Computed values

[HSE06 on r²SCAN geometries] a-InGaZnO4 cooled at a rate of 270 × 10¹² K/s, O atom (bonded to 2 In and 2 Ga; 3.09 Å from the defect) at an O vacancy holding two H (charge +2; as one H on metal and a hydroxyl; the missing O was bonded to 2 In and 1 Ga; nearest metals Ga at 1.8 Å, In at 2.4 Å, Zn at 2.9 Å, In at 3.0 Å and In at 3.7 Å) (remark: such values missed their lab check; a learned potential made the glass): quadrupole coupling C_Q of ¹⁷O = 3.85 MHz